Computed values

L12 CrPt3, (110)-plane biaxial strain: +1.5% | DFT (r2SCAN) | calculated band gap E_g: 0.00 eV
rhombohedral KBiSSe [No. 160] | hybrid DFT (HSE06) | calculated band gap E_g: 1.96 eV
cubic Mo6RhNi [No. 200] | MS1 | calculated band gap E_g: 0.00 eV
SnGeBi2Te5 [R3m], +0.8% uniaxial strain along [1-100] | r²SCAN0 | calculated band gap E_g: 0.88 eV